Computed values

Within r2SCAN+rVV10, a free-standing (111) slab of polar orthorhombic (Pca21) ZrO2 with 5 cation layers (c is the polar axis, O adatoms bound as peroxide, 1 per 46 Å² on each surface) (remark: not checked against measurements; includes the effect of the field from its faces' net charge; it may have no barrier to the lower form; only metastable) is found to have an energy change from the bare film (per O added as a peroxide, taking up O2, negative if favorable) of 0.093 eV and an energy above the lowest structure found for this film of 21 meV per cation.
Within r2SCAN on r2SCAN+rVV10 geometries, a free-standing (100) film of 6 cation layers cut from polar orthorhombic (Pca21) Hf0.5Zr0.5O2 (polar axis c, Hf and Zr in alternate planes, with 2 NH3 taken up on each face per 26 Å² cell) (remark: not checked against measurements; the bare film is only metastable) is found to have an energy change from the bare film (per NH3 taken up, negative if favorable) of -0.855 eV.
Within LDA on r2SCAN+rVV10 geometries, a free-standing (011) slab of polar orthorhombic (Pca21) HfO2 with 8 cation layers (spontaneous polarization along c, positive termination gains 2 F⁻ and negative termination has 2 O swapped for F, both per 37 Å²) (remark: not checked against measurements; includes the effect of the field from its faces' net charge; the bare film is only metastable; it may have no barrier to the lower form; only metastable) is found to have an energy change from the bare film (per pair of charges put on the faces, taking up HF and giving off H2O, negative if favorable) of -2.702 eV.